| crystal | space group | theory | result |
|---|---|---|---|
| NbVNi14 | P4/mmm, #123 | DFT (r2SCAN) | resistivity times mean free path along worst axis 24.8 ×10⁻¹⁶ Ω m²; spin polarisation of current 17 % |
| Cs2Gd2Bi2S | I4/mmm, #139 | r2SCAN+rVV10 | sunlight absorbed by an opaque piece 70 %; daylight through a 10 nm film 45 %; width of hyperbolic range 0.03 eV; mean interband ε2 from 800 to 2500 nm 3.2 |
| BaCaCoF6 | P-31c, #163 | r2SCAN+U | electrons per atom (filled shells, Ba 5p) 5.9; band centre from the valence band top (filled shells, Ba 5p) -10.72 eV; electrons per atom (filled shells, Co 3d) 7.1; band centre from the valence band top (filled shells, Co 3d) -2.07 eV; electrons per atom (filled shells, F 2p) 5.8; band centre from the valence band top (filled shells, F 2p) -3.50 eV |
| Fe2Ge3 | R-3c, #167 | DFT (r2SCAN) | field gradient Vzz (Fe) -2.24 ×10²¹ V/m²; field gradient's asymmetry (Fe) 0.00; field gradient Vzz (Ge) 18.6 ×10²¹ V/m²; field gradient's asymmetry (Ge) 0.77; quadrupole coupling size (Ge) 88.1 MHz; highest NQR line (Ge) 13.9 MHz |